Relaxed structures from a DFT study of a vacancy of Si next to interstitial H in SiC (P63mc)

They can include metastable forms and reference structures, such as a clean host or a free molecule. Learned potentials proposed many of the starting structures, and made any amorphous part.

A periodic cell (C200HSi199, net moment 1 μB), relaxed in r2SCAN:
400
Lattice="15.3894 0 0 -7.6947 13.3276 0 0 0 20.1543" pbc="T T T"
Si 0 0 0
Si 3.077 0 0
Si 6.156 0.001 -0.001
Si 12.311 0.001 -0.001
Si -1.538 2.666 -0.001
Si 1.539 2.666 -0.001
Si 4.615 2.666 -0.001
Si -3.078 5.33 -0.002
Si 0 5.331 -0.001
Si 3.078 5.331 -0.001
Si 6.155 5.33 -0.002
Si 9.233 5.328 0.001
Si -4.617 7.996 0
Si -1.539 7.997 -0.001
Si 1.539 7.998 -0.001
Si 4.617 7.997 -0.002
Si 7.695 7.996 0
Si -6.156 10.662 0
Si -3.079 10.662 0
Si 6.156 10.662 0
C 7.516 2.759 1.814
C 10.95 2.759 1.814
C 1.539 13.14 1.811
C -1.522 2.665 1.889
C 1.539 2.666 1.888
C 4.599 2.665 1.889
C -3.071 5.34 1.889
C 0.001 5.332 1.889
C 3.077 5.332 1.889
C 6.149 5.34 1.889
C 9.233 5.333 1.892
C -4.618 7.997 1.89
C -1.538 7.997 1.888
C 1.539 7.998 1.889
C 4.615 7.997 1.888
C 7.695 7.997 1.89
C -6.156 10.661 1.89
C -3.081 10.661 1.89
C -0.005 10.655 1.888
C 3.082 10.655 1.888
C 6.158 10.661 1.89
C -7.693 13.326 1.89
C -4.62 13.326 1.89
C -1.547 13.325 1.89
C 4.624 13.325 1.89
Si 0.007 1.775 2.521
Si 3.07 1.775 2.521
Si 6.14 1.765 2.529
Si 12.327 1.765 2.529
Si -1.537 4.442 2.52
Si 1.539 4.443 2.519
Si 4.615 4.442 2.52
Si 7.701 4.453 2.531
Si 10.766 4.453 2.531
Si -3.078 7.113 2.522
Si 0 7.109 2.519
Si 3.077 7.109 2.519
Si 6.155 7.113 2.522
Si 9.233 7.11 2.522
Si -4.619 9.773 2.521
Si -1.544 9.772 2.522
Si 1.539 9.775 2.52
Si 4.622 9.772 2.522
Si 7.696 9.773 2.521
Si -6.156 12.437 2.521
Si -3.083 12.437 2.522
Si -0.018 12.444 2.53
Si 3.095 12.444 2.53
Si 6.161 12.437 2.522
H 9.233 1.784 3.404
C 0.002 1.776 4.417
C 3.076 1.776 4.417
C 6.152 1.776 4.42
C 12.315 1.776 4.42
C -1.539 4.443 4.416
C 1.539 4.443 4.415
C 4.616 4.443 4.416
C 7.694 4.445 4.421
C 10.772 4.445 4.421
C -3.078 7.11 4.417
C 0 7.109 4.415
C 3.078 7.109 4.415
C 6.155 7.11 4.417
C 9.233 7.109 4.418
C -4.617 9.774 4.416
C -1.54 9.774 4.417
C 1.539 9.775 4.416
C 4.618 9.774 4.417
C 7.695 9.774 4.416
C -6.156 12.439 4.416
C -3.079 12.439 4.417
C -0.003 12.441 4.42
C 3.08 12.441 4.42
C 6.157 12.439 4.417
C 9.233 1.781 4.502
Si 0.001 0 5.04
Si 3.077 0 5.04
Si 6.154 0.001 5.043
Si 12.313 0.001 5.043
Si -1.537 2.666 5.04
Si 1.539 2.666 5.04
Si 4.614 2.666 5.04
Si 7.686 2.67 5.049
Si 10.781 2.67 5.049
Si -3.077 5.333 5.04
Si 0 5.332 5.039
Si 3.077 5.332 5.039
Si 6.154 5.333 5.04
Si 9.233 5.332 5.044
Si -4.617 7.997 5.04
Si -1.539 7.997 5.04
Si 1.539 7.997 5.038
Si 4.616 7.997 5.04
Si 7.695 7.997 5.04
Si -6.156 10.662 5.04
Si -3.079 10.662 5.04
Si -0.001 10.662 5.039
Si 3.078 10.662 5.039
Si 6.156 10.662 5.04
Si 1.539 13.322 5.048
C 0 0 6.929
C 3.077 0 6.929
C 6.155 0 6.931
C 12.312 0 6.931
C -1.538 2.666 6.93
C 1.539 2.666 6.929
C 4.615 2.666 6.93
C 7.689 2.669 6.937
C 10.777 2.669 6.937
C -3.077 5.332 6.929
C 0 5.332 6.928
C 3.077 5.332 6.928
C 6.155 5.332 6.929
C 9.233 5.332 6.931
C -4.617 7.997 6.929
C -1.539 7.997 6.929
C 1.539 7.997 6.928
C 4.616 7.997 6.929
C 7.694 7.997 6.929
C -6.156 10.662 6.929
C -3.078 10.662 6.929
C 0 10.662 6.929
C 3.078 10.662 6.929
C 6.156 10.662 6.929
C 1.539 13.324 6.936
Si 1.539 0.889 7.559
Si 4.616 0.889 7.56
Si 7.694 0.889 7.561
Si 10.773 0.889 7.561
Si 13.851 0.889 7.56
Si 0 3.555 7.559
Si 3.077 3.555 7.559
Si 6.153 3.556 7.563
Si 9.233 3.554 7.561
Si 12.314 3.556 7.563
Si -1.539 6.22 7.559
Si 1.539 6.22 7.558
Si 4.616 6.22 7.559
Si 7.694 6.22 7.56
Si 10.773 6.22 7.56
Si -3.078 8.885 7.559
Si 0 8.886 7.559
Si 3.078 8.886 7.559
Si 6.155 8.885 7.559
Si 9.233 8.885 7.559
Si 1.539 11.55 7.563
Si -4.617 11.551 7.559
Si -1.539 11.551 7.56
Si 4.617 11.551 7.56
Si 7.695 11.551 7.559
C 1.539 0.889 9.455
C 4.616 0.889 9.455
C 7.694 0.889 9.456
C 10.773 0.889 9.456
C 13.851 0.889 9.455
C 0 3.555 9.455
C 3.077 3.555 9.455
C 6.154 3.555 9.457
C 9.233 3.555 9.456
C 12.313 3.555 9.457
C -1.539 6.22 9.454
C 1.539 6.22 9.454
C 4.616 6.22 9.454
C 7.694 6.22 9.455
C 10.773 6.22 9.455
C -3.078 8.885 9.454
C 0 8.885 9.454
C 3.078 8.885 9.454
C 6.155 8.885 9.454
C 9.233 8.885 9.455
C 1.539 11.549 9.457
C -4.617 11.551 9.455
C -1.539 11.551 9.455
C 4.617 11.551 9.455
C 7.695 11.551 9.455
Si 0 0 10.077
Si 3.077 0 10.077
Si 6.155 0 10.077
Si 9.233 0 10.078
Si 12.312 0 10.077
Si -1.538 2.666 10.078
Si 1.539 2.666 10.077
Si 4.616 2.666 10.078
Si 7.694 2.666 10.078
Si 10.773 2.666 10.078
Si -3.077 5.332 10.078
Si 0 5.332 10.077
Si 3.077 5.332 10.077
Si 6.155 5.332 10.078
Si 9.233 5.332 10.078
Si -4.617 7.997 10.077
Si -1.539 7.997 10.077
Si 1.539 7.997 10.077
Si 4.616 7.997 10.077
Si 7.694 7.997 10.077
Si -6.156 10.662 10.077
Si -3.078 10.662 10.077
Si 0 10.662 10.078
Si 3.078 10.662 10.078
Si 6.156 10.662 10.077
C 0 0 11.966
C 3.077 0 11.966
C 6.155 0 11.966
C 9.233 0 11.966
C 12.312 0 11.966
C -1.538 2.666 11.967
C 1.539 2.666 11.966
C 4.616 2.666 11.967
C 7.694 2.666 11.966
C 10.773 2.666 11.966
C -3.078 5.332 11.967
C 0 5.332 11.966
C 3.077 5.332 11.966
C 6.155 5.332 11.967
C 9.233 5.332 11.966
C -4.617 7.997 11.966
C -1.539 7.997 11.966
C 1.539 7.997 11.966
C 4.617 7.997 11.966
C 7.695 7.997 11.966
C -6.156 10.662 11.967
C -3.079 10.662 11.966
C -0.001 10.662 11.967
C 3.078 10.662 11.967
C 6.156 10.662 11.966
Si 0 1.777 12.596
Si 3.077 1.777 12.596
Si 6.155 1.777 12.596
Si 9.233 1.777 12.595
Si 12.312 1.777 12.596
Si -1.539 4.443 12.596
Si 1.539 4.443 12.596
Si 4.616 4.443 12.596
Si 7.694 4.443 12.596
Si 10.772 4.443 12.596
Si -3.078 7.109 12.596
Si 0 7.108 12.596
Si 3.078 7.108 12.596
Si 6.156 7.109 12.596
Si 9.233 7.109 12.597
Si -4.617 9.774 12.597
Si -1.54 9.774 12.596
Si 1.539 9.774 12.596
Si 4.617 9.774 12.596
Si 7.695 9.774 12.597
Si -6.156 12.439 12.597
Si -3.079 12.439 12.596
Si -0.001 12.439 12.596
Si 3.078 12.439 12.596
Si 6.156 12.439 12.596
C 0.001 1.776 14.491
C 3.077 1.776 14.491
C 6.155 1.777 14.491
C 9.233 1.777 14.49
C 12.312 1.777 14.491
C -1.539 4.443 14.491
C 1.539 4.443 14.492
C 4.616 4.443 14.491
C 7.694 4.443 14.491
C 10.772 4.443 14.491
C -3.078 7.109 14.491
C 0 7.108 14.492
C 3.078 7.108 14.492
C 6.156 7.109 14.491
C 9.233 7.109 14.492
C -4.617 9.774 14.493
C -1.54 9.773 14.491
C 1.539 9.774 14.491
C 4.618 9.773 14.491
C 7.695 9.774 14.493
C -6.156 12.439 14.493
C -3.079 12.439 14.492
C -0.001 12.439 14.49
C 3.078 12.439 14.49
C 6.156 12.439 14.492
Si 0 0 15.115
Si 3.077 0 15.115
Si 6.155 0 15.113
Si 9.233 0 15.111
Si 12.312 0 15.113
Si -1.538 2.665 15.112
Si 1.539 2.665 15.115
Si 4.615 2.665 15.112
Si 7.694 2.666 15.112
Si 10.773 2.666 15.112
Si -3.078 5.332 15.113
Si 0 5.331 15.115
Si 3.078 5.331 15.115
Si 6.155 5.332 15.113
Si 9.233 5.332 15.114
Si -4.617 7.997 15.115
Si -1.539 7.997 15.115
Si 1.539 7.997 15.115
Si 4.617 7.997 15.115
Si 7.694 7.997 15.115
Si -6.156 10.662 15.116
Si -3.079 10.662 15.115
Si -0.001 10.662 15.112
Si 3.079 10.662 15.112
Si 6.156 10.662 15.115
C 0 0 17.005
C 3.077 0 17.005
C 6.154 -0.001 17.002
C 9.233 -0.001 16.999
C 12.313 -0.001 17.002
C -1.537 2.665 17
C 1.539 2.665 17.004
C 4.614 2.665 17
C 7.693 2.666 17
C 10.773 2.666 17
C -3.078 5.333 17.001
C 0 5.331 17.004
C 3.077 5.331 17.004
C 6.155 5.333 17.001
C 9.233 5.332 17.003
C -4.617 7.996 17.005
C -1.539 7.997 17.004
C 1.539 7.997 17.004
C 4.617 7.997 17.004
C 7.695 7.996 17.005
C -6.156 10.662 17.005
C -3.079 10.662 17.005
C -0.002 10.661 17
C 3.08 10.661 17
C 6.156 10.662 17.005
Si 1.539 0.889 17.635
Si 4.616 0.889 17.634
Si 7.693 0.888 17.627
Si 10.774 0.888 17.627
Si 13.851 0.889 17.634
Si 0 3.554 17.634
Si 3.077 3.554 17.634
Si 6.152 3.556 17.625
Si 9.233 3.554 17.629
Si 12.315 3.556 17.625
Si -1.539 6.22 17.634
Si 1.539 6.22 17.634
Si 4.616 6.22 17.634
Si 7.694 6.219 17.635
Si 10.772 6.219 17.635
Si -3.078 8.885 17.635
Si 0 8.885 17.634
Si 3.078 8.885 17.634
Si 6.156 8.885 17.635
Si 9.233 8.885 17.636
Si 1.539 11.547 17.624
Si -4.617 11.551 17.635
Si -1.54 11.551 17.634
Si 4.617 11.551 17.634
Si 7.695 11.551 17.635
C 1.539 0.889 19.531
C 4.617 0.889 19.531
C 7.692 0.887 19.52
C 10.774 0.887 19.52
C 13.85 0.889 19.531
C 0.001 3.555 19.529
C 3.076 3.555 19.529
C 6.147 3.558 19.516
C 9.233 3.553 19.524
C 12.32 3.558 19.516
C -1.539 6.22 19.53
C 1.539 6.22 19.53
C 4.616 6.22 19.53
C 7.695 6.218 19.531
C 10.772 6.218 19.531
C -3.079 8.885 19.531
C -0.001 8.885 19.53
C 3.078 8.885 19.53
C 6.156 8.885 19.531
C 9.233 8.884 19.531
C 1.539 11.542 19.515
C -4.617 11.55 19.531
C -1.54 11.551 19.53
C 4.617 11.551 19.53
C 7.695 11.55 19.531
Si 9.233 0.007 20.129
Si 7.696 2.661 20.134
Si 10.77 2.661 20.134
Si 0 10.663 20.152
Si 3.077 10.663 20.152

A periodic cell (C200HSi199, charge -1, net moment 2 μB), relaxed in r2SCAN:
400
Lattice="15.3894 0 0 -7.6947 13.3276 0 0 0 20.1543" pbc="T T T"
Si 0 0.009 0.01
Si 3.071 0.004 0.004
Si 6.153 0.002 0.001
Si 9.235 0.002 0.001
Si 12.318 0.004 0.004
Si -1.531 2.661 0.01
Si 1.531 2.661 0.01
Si 4.611 2.668 0.002
Si 7.694 2.666 0
Si 10.778 2.668 0.002
Si 0 5.324 0.004
Si 3.076 5.326 0.002
Si 6.154 5.331 0
Si 9.234 5.331 0
Si 12.312 5.326 0.002
Si -4.618 7.996 0
Si -1.539 7.994 0.001
Si 1.539 7.994 0.001
Si 4.617 7.996 0
Si 7.694 7.998 0
Si -3.08 10.663 0.001
Si 0 10.662 0.001
Si 3.08 10.663 0.001
Si 6.16 10.666 0.002
Si 9.229 10.666 0.002
C 1.667 2.74 1.829
C 13.722 2.74 1.829
C 7.694 13.179 1.829
C 4.627 2.663 1.891
C 7.694 2.666 1.889
C 10.762 2.663 1.891
C -3.081 5.342 1.891
C 0 5.336 1.891
C 3.08 5.342 1.891
C 6.155 5.331 1.889
C 9.233 5.331 1.889
C -4.617 7.997 1.889
C -1.538 7.999 1.89
C 1.538 7.999 1.89
C 4.616 7.997 1.889
C 7.694 7.997 1.889
C -6.148 10.655 1.891
C -3.076 10.662 1.89
C 0 10.662 1.89
C 3.075 10.662 1.89
C 6.148 10.655 1.891
C -4.613 13.325 1.891
C -1.538 13.326 1.89
C 1.537 13.326 1.89
C 4.612 13.325 1.891
Si 3.058 1.775 2.518
Si 6.156 1.777 2.519
Si 9.233 1.777 2.519
Si 12.331 1.775 2.518
Si -1.528 4.427 2.518
Si 1.527 4.427 2.518
Si 4.612 4.44 2.516
Si 7.694 4.442 2.517
Si 10.777 4.44 2.516
Si -3.078 7.109 2.519
Si 0 7.105 2.519
Si 3.078 7.109 2.519
Si 6.155 7.108 2.517
Si 9.234 7.108 2.517
Si -4.616 9.773 2.519
Si -1.539 9.774 2.519
Si 1.539 9.774 2.519
Si 4.616 9.773 2.519
Si 7.694 9.779 2.516
Si -3.081 12.441 2.519
Si 0 12.439 2.519
Si 3.08 12.441 2.519
Si -6.164 12.457 2.518
Si 6.163 12.457 2.518
H 0 1.777 3.43
C 3.078 1.776 4.419
C 6.157 1.777 4.416
C 9.232 1.777 4.416
C 12.311 1.776 4.419
C -1.539 4.444 4.419
C 1.538 4.444 4.419
C 4.616 4.443 4.415
C 7.694 4.443 4.415
C 10.773 4.443 4.415
C -3.078 7.11 4.416
C 0 7.109 4.417
C 3.078 7.11 4.416
C 6.155 7.108 4.415
C 9.234 7.108 4.415
C -4.616 9.773 4.416
C -1.539 9.774 4.416
C 1.538 9.774 4.416
C 4.615 9.773 4.416
C 7.694 9.774 4.415
C -6.155 12.439 4.419
C -3.078 12.439 4.417
C 0 12.439 4.416
C 3.077 12.439 4.417
C 6.155 12.439 4.419
C 0 1.777 4.525
Si 3.074 0.002 5.036
Si 6.155 0 5.037
Si 9.234 0 5.037
Si 12.315 0.002 5.036
Si 1.543 2.668 5.048
Si 4.614 2.664 5.034
Si 7.694 2.665 5.036
Si 10.775 2.664 5.034
Si 13.846 2.668 5.048
Si -3.075 5.33 5.034
Si 0 5.327 5.036
Si 3.075 5.33 5.034
Si 6.154 5.33 5.035
Si 9.235 5.33 5.035
Si -4.616 7.997 5.036
Si -1.539 7.996 5.037
Si 1.538 7.996 5.037
Si 4.616 7.997 5.036
Si 7.694 7.998 5.035
Si -6.156 10.666 5.034
Si -3.079 10.663 5.037
Si 0 10.662 5.037
Si 3.078 10.663 5.037
Si 6.155 10.666 5.034
Si 7.694 13.323 5.048
C 3.078 0 6.93
C 6.156 0 6.928
C 9.233 0 6.928
C 12.311 0 6.93
C 1.545 2.67 6.942
C 4.617 2.666 6.928
C 7.694 2.666 6.928
C 10.772 2.666 6.928
C 13.844 2.67 6.942
C -3.079 5.332 6.928
C 0 5.332 6.93
C 3.078 5.332 6.928
C 6.156 5.331 6.927
C 9.233 5.331 6.927
C -4.617 7.997 6.928
C -1.539 7.997 6.928
C 1.539 7.997 6.928
C 4.617 7.997 6.928
C 7.694 7.997 6.927
C -6.156 10.661 6.928
C -3.078 10.662 6.928
C 0 10.662 6.928
C 3.078 10.662 6.928
C 6.156 10.661 6.928
C 7.694 13.32 6.942
Si 1.538 0.889 7.56
Si 4.616 0.889 7.557
Si 7.694 0.889 7.557
Si 10.773 0.889 7.557
Si 13.851 0.889 7.56
Si 0 3.554 7.56
Si 3.079 3.555 7.562
Si 6.155 3.554 7.556
Si 9.234 3.554 7.556
Si 12.31 3.555 7.562
Si -1.539 6.219 7.557
Si 1.539 6.219 7.557
Si 4.616 6.22 7.556
Si 7.694 6.22 7.556
Si 10.773 6.22 7.556
Si -3.078 8.885 7.557
Si 0 8.885 7.557
Si 3.078 8.885 7.557
Si 6.155 8.886 7.556
Si 9.233 8.886 7.556
Si 7.694 11.549 7.562
Si -4.618 11.551 7.557
Si -1.54 11.551 7.557
Si 1.539 11.551 7.557
Si 4.617 11.551 7.557
C 1.539 0.888 9.458
C 4.617 0.889 9.455
C 7.694 0.889 9.454
C 10.772 0.889 9.455
C 13.85 0.888 9.458
C 0 3.555 9.458
C 3.08 3.556 9.459
C 6.156 3.554 9.454
C 9.233 3.554 9.454
C 12.309 3.556 9.459
C -1.54 6.22 9.455
C 1.539 6.22 9.455
C 4.617 6.22 9.454
C 7.694 6.22 9.453
C 10.772 6.22 9.454
C -3.078 8.885 9.454
C 0 8.885 9.454
C 3.078 8.885 9.454
C 6.155 8.885 9.454
C 9.233 8.885 9.454
C 7.694 11.548 9.459
C -4.617 11.55 9.455
C -1.539 11.551 9.454
C 1.539 11.551 9.454
C 4.617 11.55 9.455
Si 0 -0.001 10.078
Si 3.078 0 10.077
Si 6.155 0 10.076
Si 9.234 0 10.076
Si 12.311 0 10.077
Si -1.54 2.666 10.078
Si 1.539 2.666 10.078
Si 4.617 2.666 10.078
Si 7.694 2.666 10.076
Si 10.772 2.666 10.078
Si -3.079 5.332 10.078
Si 0 5.331 10.077
Si 3.078 5.332 10.078
Si 6.156 5.331 10.076
Si 9.233 5.331 10.076
Si -4.617 7.997 10.076
Si -1.539 7.997 10.076
Si 1.539 7.997 10.076
Si 4.617 7.997 10.076
Si 7.694 7.997 10.076
Si -6.156 10.661 10.078
Si -3.078 10.662 10.076
Si 0 10.662 10.076
Si 3.078 10.662 10.076
Si 6.155 10.661 10.078
C 0 0 11.967
C 3.078 0 11.966
C 6.156 0 11.966
C 9.233 0 11.966
C 12.311 0 11.966
C -1.54 2.666 11.967
C 1.539 2.666 11.967
C 4.617 2.666 11.967
C 7.694 2.666 11.965
C 10.771 2.666 11.967
C -3.078 5.332 11.967
C 0 5.332 11.966
C 3.078 5.332 11.967
C 6.156 5.331 11.966
C 9.233 5.331 11.966
C -4.617 7.997 11.965
C -1.539 7.997 11.966
C 1.539 7.997 11.966
C 4.617 7.997 11.965
C 7.694 7.997 11.966
C -6.155 10.662 11.967
C -3.078 10.662 11.966
C 0 10.662 11.966
C 3.077 10.662 11.966
C 6.155 10.662 11.967
Si 0 1.777 12.597
Si 3.078 1.777 12.597
Si 6.156 1.777 12.597
Si 9.233 1.777 12.597
Si 12.311 1.777 12.597
Si -1.539 4.443 12.597
Si 1.539 4.443 12.597
Si 4.617 4.443 12.597
Si 7.694 4.443 12.597
Si 10.772 4.443 12.597
Si -3.078 7.109 12.597
Si 0 7.109 12.597
Si 3.078 7.109 12.597
Si 6.155 7.108 12.597
Si 9.233 7.108 12.597
Si -4.617 9.774 12.597
Si -1.539 9.774 12.597
Si 1.539 9.774 12.597
Si 4.616 9.774 12.597
Si 7.694 9.774 12.597
Si -6.156 12.439 12.597
Si -3.078 12.439 12.597
Si 0 12.439 12.597
Si 3.077 12.439 12.597
Si 6.155 12.439 12.597
C 0 1.777 14.49
C 3.078 1.777 14.491
C 6.156 1.777 14.491
C 9.232 1.777 14.491
C 12.311 1.777 14.491
C -1.539 4.443 14.491
C 1.539 4.443 14.491
C 4.617 4.443 14.491
C 7.694 4.443 14.492
C 10.772 4.443 14.491
C -3.078 7.109 14.491
C 0 7.109 14.492
C 3.077 7.109 14.491
C 6.155 7.108 14.492
C 9.234 7.108 14.492
C -4.616 9.773 14.491
C -1.539 9.774 14.492
C 1.538 9.774 14.492
C 4.615 9.773 14.491
C 7.694 9.774 14.491
C -6.156 12.439 14.491
C -3.078 12.439 14.492
C 0 12.439 14.492
C 3.077 12.439 14.492
C 6.155 12.439 14.491
Si 0 0.001 15.116
Si 3.078 0 15.117
Si 6.155 0 15.117
Si 9.233 0 15.117
Si 12.311 0 15.117
Si -1.539 2.666 15.116
Si 1.538 2.666 15.116
Si 4.617 2.665 15.115
Si 7.694 2.665 15.116
Si 10.772 2.665 15.115
Si -3.078 5.332 15.115
Si 0 5.331 15.117
Si 3.077 5.332 15.115
Si 6.155 5.331 15.116
Si 9.234 5.331 15.116
Si -4.617 7.997 15.116
Si -1.539 7.997 15.117
Si 1.539 7.997 15.117
Si 4.616 7.997 15.116
Si 7.694 7.997 15.116
Si -6.155 10.662 15.115
Si -3.078 10.662 15.117
Si 0 10.662 15.117
Si 3.078 10.662 15.117
Si 6.154 10.662 15.115
C 0 -0.001 17
C 3.078 0 17.002
C 6.156 0 17.005
C 9.233 0 17.005
C 12.311 0 17.002
C -1.54 2.666 17
C 1.539 2.666 17
C 4.618 2.665 17
C 7.694 2.666 17.004
C 10.77 2.665 17
C -3.078 5.334 17
C 0 5.332 17.002
C 3.078 5.334 17
C 6.155 5.331 17.004
C 9.233 5.331 17.004
C -4.617 7.997 17.004
C -1.539 7.997 17.005
C 1.539 7.997 17.005
C 4.616 7.997 17.004
C 7.694 7.997 17.004
C -6.154 10.661 17
C -3.078 10.662 17.005
C 0 10.662 17.005
C 3.077 10.662 17.005
C 6.154 10.661 17
Si 1.538 0.889 17.638
Si 4.615 0.889 17.637
Si 7.694 0.889 17.637
Si 10.774 0.889 17.637
Si 13.851 0.889 17.638
Si 0 3.553 17.638
Si 3.079 3.555 17.632
Si 6.155 3.554 17.636
Si 9.234 3.554 17.636
Si 12.309 3.555 17.632
Si -1.539 6.218 17.637
Si 1.538 6.218 17.637
Si 4.616 6.219 17.636
Si 7.694 6.22 17.636
Si 10.773 6.219 17.636
Si -3.078 8.885 17.637
Si 0 8.885 17.637
Si 3.078 8.885 17.637
Si 6.155 8.886 17.636
Si 9.234 8.886 17.636
Si 7.694 11.549 17.632
Si -4.618 11.552 17.637
Si -1.54 11.551 17.637
Si 1.539 11.551 17.637
Si 4.618 11.552 17.637
C 1.539 0.889 19.524
C 4.616 0.889 19.531
C 7.694 0.888 19.531
C 10.773 0.889 19.531
C 13.85 0.889 19.524
C 0 3.555 19.524
C 3.083 3.557 19.513
C 6.156 3.554 19.53
C 9.233 3.554 19.53
C 12.306 3.557 19.513
C -1.539 6.219 19.531
C 1.538 6.219 19.531
C 4.616 6.22 19.53
C 7.694 6.22 19.53
C 10.773 6.22 19.53
C -3.078 8.885 19.531
C 0 8.885 19.531
C 3.077 8.885 19.531
C 6.155 8.885 19.53
C 9.234 8.885 19.53
C 7.694 11.545 19.513
C -4.617 11.552 19.531
C -1.539 11.551 19.531
C 1.539 11.551 19.531
C 4.617 11.552 19.531
